DFT-HSE06 predicts that the (100) surface of BaLaAgTe2S [Cmcm] (ending in BaLaAgTe2S over BaLaAgTe2S, from the bulk band edges) has an ionization potential of 4.8 eV.

DFT-r2SCAN predicts that the (10-11) surface of Sr3ZnPtO6 [R-3c] (ending in Sr over O, from the bulk band edges) has an ionization potential of 3.9 eV.

DFT-HSE06 gives the (001) tetragonal Sr2CaSbN surface [P4/mmm] (top layer half a layer of Sr2N, then CaSb, from the bulk band edges) an ionization potential of 2.1 eV.

DFT-HSE06 predicts that the (11-1) lanarkite-type Pb2MoO5 surface (top layer Pb, then O, from the bulk band edges) has an ionization potential of 5.5 eV.

r2SCAN+rVV10 predicts that the (100) surface of Ba2HgS3 [Pnma] (ending in Ba over S (out of HgS), Ba, S, Hg (out of HgS) and S, from the bulk band edges) has an ionization potential of 3.2 eV.

DFT-r2SCAN gives the (010) surface of YbCrO3 [Pnma] (ending in YbO over O, from the bulk band edges) an ionization potential of 3.0 eV.

DFT-HSE06 gives the (01-12) rhombohedral FeGaF6 surface [R-3] (top layer half a layer of F, then 2 F, FeGa, 2 F and 2 F, from the bulk band edges) an ionization potential of 11.8 eV.

DFT-HSE06 predicts that the (100) monoclinic Ca2V3O8 surface [C2/m] (top layer Ca, then 4 O, from the bulk band edges) has an ionization potential of 3.5 eV.

r2SCAN+U predicts that the (110) monoclinic Sr2TiMoO6 surface [C2/m] (top layer O, then SrO, from the bulk band edges) has an ionization potential of 3.6 eV.

r2SCAN+rVV10 gives the (010) monoclinic CuMnInTe3 surface [Cm] (top layer CuMnInTe3, then CuMnInTe3, from the bulk band edges) an ionization potential of 5.1 eV.

r2SCAN+U gives the (001) monoclinic CaGe2VO7 surface [C2] (top layer O, then O and CaV, from the bulk band edges) an ionization potential of 6.0 eV.

r2SCAN+rVV10 predicts that the (10-10) surface of CdSe [P63mc] (ending in CdSe over Cd2Se2, from the bulk band edges) has an ionization potential of 6.1 eV. In experiments on CdSe (phase not stated), the ionisation energy is 6.62 eV (photothreshold).

r2SCAN+rVV10 gives the (10-1) triclinic C8H11NO7 surface [P-1] (top layer H2O, then H2C2O, from the bulk band edges) an ionization potential of 5.5 eV.

DFT-r2SCAN gives the (010) orthorhombic Mg3WN4 surface [Pmn21] (top layer Mg2N2, then MgWN, from the bulk band edges) an ionization potential of 5.2 eV.

DFT-HSE06 predicts that the (110) orthorhombic Rb3Cu2Cl7 surface [Ccce] (top layer Cl (out of RbCl2), then RbCl (out of RbCl2) and Cl, from the bulk band edges) has an ionization potential of 7.5 eV.

DFT-r2SCAN gives the (11-1) monoclinic ordered BeSnAs0.5P1.5 surface [C2] (top layer P, then Sn, from the bulk band edges) an ionization potential of 5.3 eV.

DFT-r2SCAN gives the (010) monoclinic Rb2LiLa(BO3)2 surface [P21/c] (top layer 2 O, then B, from the bulk band edges) an ionization potential of 5.6 eV.

DFT-r2SCAN gives the (10-1) monoclinic CoInTiS3 surface [P21/m] (top layer In, then S, from the bulk band edges) an ionization potential of 4.6 eV.

r2SCAN+U gives the (110) orthorhombic Y3MoO7 surface [C2221] (top layer half a layer of O, then 3 O, Y2Mo2, 3 O, 2 O and 2 O, from the bulk band edges) an ionization potential of 5.4 eV.

DFT-r2SCAN predicts that the (010) orthorhombic Ba2SrO3 surface [Fddd] (top layer Ba2SrO3, then Ba2SrO3, from the bulk band edges) has an ionization potential of 3.5 eV.

DFT-HSE06 predicts that the (101) orthorhombic CsNaMoO4·2H2O surface [P212121] (top layer O, then Cs, from the bulk band edges) has an ionization potential of 7.2 eV.

DFT-r2SCAN gives the (010) monoclinic BaSn2O3 surface [C2/c] (top layer 2 Sn, then 2 O, from the bulk band edges) an ionization potential of 3.8 eV.

DFT-HSE06 gives the (02-21) rhombohedral Ba6SrZr(BO3)6 surface [R-3] (top layer B, then O, from the bulk band edges) an ionization potential of 5.9 eV.

DFT-r2SCAN gives the (100) tetragonal PtGaTaO6 surface [P42nm] (top layer 3 O, then PtGaTa, from the bulk band edges) an ionization potential of 7.7 eV.

DFT-HSE06 predicts that the (110) cubic RhSbS surface [P213] (top layer S, then Rh, from the bulk band edges) has an ionization potential of 5.5 eV.

DFT-HSE06 predicts that the (10-14) rhombohedral GeAs2Se4 surface [R-3m] (top layer Se, then As, from the bulk band edges) has an ionization potential of 5.1 eV.

r2SCAN+rVV10 gives the (10-11) hexagonal K5AuP2 surface [P63/mmc] (top layer K, then K, K and KP, from the bulk band edges) an ionization potential of 2.0 eV.

DFT-HSE06 predicts that the (20-1) monoclinic Cu3In2GaSe6 surface [C2] (top layer Se, then Cu3In3Se4, from the bulk band edges) has an ionization potential of 5.6 eV.

r2SCAN+rVV10 gives the (100) monoclinic KB5O7(OH)2·H2O surface [P21/c] (top layer H, then O2H, from the bulk band edges) an ionization potential of 7.3 eV.

r2SCAN+U predicts that the (01-1) triclinic Fe5(PO4)4 surface [P-1] (top layer FeO, then O, from the bulk band edges) has an ionization potential of 6.4 eV.

DFT-r2SCAN gives the (110) orthorhombic In2AlN3 surface [Cmc21] (top layer InAlN, then N, from the bulk band edges) an ionization potential of 5.7 eV.

r2SCAN+rVV10 gives the (101) triclinic AgSb2F12 surface [P-1] (top layer 2 F, then F, from the bulk band edges) an ionization potential of 9.9 eV.